{"compound": "ordered In0.25Al0.75P", "space_group": "P-43m", "system": "B at an interstitial site (B_i), chemically ordered alloy", "method": "HSE", "remark": "a lower state may be missing; a further charge may be stable; this method missed its lab check", "upper limit of the stable charge-state range [e]": 3, "lowest charge state that is stable [e]": -1}
{"compound": "monoclinic HfO2", "space_group": "P2_1/c", "system": "Sn substituting for Hf neighboring Li at an interstitial site (Sn_Hf–Li_i), overall spin moment 0 μB when the defect charge is +1, 1 μB when it is 0", "method": "DD-r²SCAN", "remark": "one charge is never the lowest (negative U); from an extrapolated curve; such barriers missed their lab check, and real ones can be far lower", "classical barrier to electron trapping by the defect in charge state +1, from configuration-coordinate curves [eV]": 0.00, "nonradiative electron capture barrier in the Marcus approximation, charge state +1 before capture [eV]": 0.00}